Ca2CoHfO6 (P21/c) | r²SCAN+U (remark: Some of its fitted couplings may be false, so none of these values can be relied on) | mean combined spin moment of each Co atom and the polarization it induces: 1 μB
BaGdF5 (C2/c) | r2SCAN | mean combined spin moment of each Gd atom and the polarization it induces: 7 μB
Ag2CoF6 (P42/mnm) | r2SCAN | mean combined spin moment of each Co atom and the polarization it induces: 2.99 μB
AgIrF6 (C2/m) | r2SCAN | mean combined spin moment of each Ir atom and the polarization it induces: 2 μB
Na3Gd(BO3)2 (P21/c) | r2SCAN | mean combined spin moment of each Gd atom and the polarization it induces: 7 μB
BaFe2Ga9 (P6/mmm) | r2SCAN (remark: With all its spins parallel, the crystal lies 96 meV per spin above this order in r2SCAN, which is far more than in the model. So its spins don't follow the model, and none of these values can be relied on) | mean combined spin moment of each Fe atom and the polarization it induces: 1.01 μB
Li4CrOsO6 (C2) | r2SCAN | mean combined spin moment of each Cr atom and the polarization it induces: 2.84 μB | mean combined spin moment of each Os atom and the polarization it induces: 2.81 μB
CrCo3 (I4/mmm) | r2SCAN | mean combined spin moment of each Cr atom and the polarization it induces: 2.99 μB
La3CoNi (C2/m) | r2SCAN | mean combined spin moment of each Co atom and the polarization it induces: 0.46 μB
K2IrBr4F2 (C2/m) | r²SCAN+rVV10 | mean combined spin moment of each Ir atom and the polarization it induces: 1 μB
CaLaFeO4 (C2221) | r2SCAN | mean combined spin moment of each Fe atom and the polarization it induces: 4.74 μB
KIrCl6 (C2/c) | r²SCAN+rVV10 | mean combined spin moment of each Ir atom and the polarization it induces: 2 μB
CrNiB (C2/m) | r2SCAN (remark: With all its spins parallel, the crystal lies 127 meV per spin above this order in r2SCAN, which is far less than in the model. So its spins don't follow the model, and none of these values can be relied on) | mean combined spin moment of each Cr atom and the polarization it induces: 2.04 μB
Mg14MnVO16 (Pmmm) | r2SCAN | mean combined spin moment of each Mn atom and the polarization it induces: 4.91 μB | mean combined spin moment of each V atom and the polarization it induces: 2.92 μB
CsRb2Cu2Cl6 (C2/m) | r2SCAN | mean combined spin moment of each Cu atom and the polarization it induces: 0.50 μB
MnGeTeO6 (P312) | r²SCAN+U | mean combined spin moment of each Mn atom and the polarization it induces: 5 μB
Tl2ReBr6 (Fm-3m) | r²SCAN+rVV10 | mean combined spin moment of each Re atom and the polarization it induces: 3 μB
InGeIrO6 (P-31c) | r2SCAN | mean combined spin moment of each Ir atom and the polarization it induces: 2 μB
SrSnVO5 (C2/c) | r²SCAN+U | mean combined spin moment of each V atom and the polarization it induces: 1 μB
pyrochlore Gd2Hf2O7 | r2SCAN | mean combined spin moment of each Gd atom and the polarization it induces: 7 μB
LaCrOS2 (Pnma) | r2SCAN | mean combined spin moment of each Cr atom and the polarization it induces: 3 μB
Li4CrTaO6 (C2) | r²SCAN+U | mean combined spin moment of each Cr atom and the polarization it induces: 3 μB
Na5CrBr8 (Cmmm) | r²SCAN+U+rVV10 | mean combined spin moment of each Cr atom and the polarization it induces: 3 μB
CdFe2I8 (C2/m) | r²SCAN+U+rVV10 | mean combined spin moment of each Fe atom and the polarization it induces: 5 μB